First-principles data

Crystal & Symmetry & System & Theory & Remark & Result \\
\hline
Al4MgSr & P6/mmm & (10-10) face, 16.1 Å film & r²SCAN+SOC & - & average DOS within approximately ±0.2 eV of the Fermi level 0.573 states/eV per atom \\
AlCoRh2 & Fm-3m & (1 1 0) face, 4.2 Å film & hybrid DFT (HSE06) & - & electron work function 4.70 eV \\
C4NbTa6V & P3m1 & neutral antisite vanadium on the niobium sublattice, 48-atom cell, from the pure elements & r²SCAN+D3(BJ)-ATM & doubtful: it includes the strain energy of another functional's geometry & ΔE_f 0.32 eV \\
Al2NiSr & R-3m & gallium-on-aluminum substitution (GaAl), 1 in 16 & r²SCAN+SOC & doubtful: it includes the strain energy of another functional's geometry & ΔE_sub -0.19 eV \\